monoclinic NbCuGa (space group P2₁/m)
functional: r2SCAN meta-GGA
L* (CIELAB colour): 77
color coordinate a*: 1
b* value: -1
chroma C*: 1